Simulation summary

surface reaction Al(CH$_{3}$)$_{2}$* + TiF$_{4}$* → Al(CH$_{3}$)$_{2}$F* + TiF$_{3}$* on the Al-terminated γ-TiAl(110) surface | harmonic transition-state theory on RPBE//rev-vdW-DF2 | log10 of the forward rate coefficient in s⁻¹ per surface site at 200 °C, for unit coverages of the reactants 6.0 | log10 of the forward rate coefficient in s⁻¹ per surface site at 300 °C, for unit coverages of the reactants 7.1 | log10 of the forward rate coefficient in s⁻¹ per surface site at 400 °C, for unit coverages of the reactants 7.8
B diffusion toward the bulk at the Pt(111) surface, 2.1 × 10¹⁴ B atoms/cm², migration from the most favorable site no deeper than 2.15 Å to the most favorable one 2.15–4.3 Å deep | r²SCAN+rVV10 + harmonic transition-state theory on rescaled rev-vdW-DF2 geometries and vibrations (remark: not checked against measurements) | log10 of the rate coefficient in 1/s at 200 °C -9.4 | log10 of the rate coefficient in 1/s at 300 °C -5.5 | log10 of the rate coefficient in 1/s at 400 °C -2.8
α-cristobalite SiO$_{2}$(101) slab carrying 4.9 NH$_{2}$ per nm² of surface, Hf atom (in C9H24HfN3; bonded to 3 N, and to 2 N of the surface) of the adsorbed product of the step N-H* + Hf(NEtMe)4 → N-Hf(NEtMe)3* + HNEtMe, adsorption density 0.61 nm⁻² | r²SCAN ΔSCF on r²SCAN+rVV10 geometries (remark: its lab check passed, but had no case like this; one of several forms of this termination; the surface is metastable, as it has a lower form; its calibration, in a metal, may not carry over; the product may have lower forms; less sure for a transition metal in a compound) | Hf 4f7/2 BE (vs. E$_{vac}$ of the adsorbate-free surface, one-point calibration to experiment) 19.62 eV
Ru$_{2}$La$_{5}$ in C2/c, #15, r2SCAN-relaxed structure, b < c < a | HSE06 + Boltzmann transport with a constant mean free path (remark: not checked against measurements) | three-axis-averaged transverse orbital Δρ/ρ(0) at Bℓ = 100 T nm (ℓ the mean free path) 6.0 % | three-axis-averaged transverse orbital Δρ/ρ(0) at Bℓ = 1000 T nm (ℓ the mean free path) 120 % | three-axis-averaged longitudinal orbital magnetoresistance at Bλ = 100 T·nm 3.2 % | three-axis-averaged longitudinal orbital magnetoresistance at Bλ = 1000 T·nm 44 %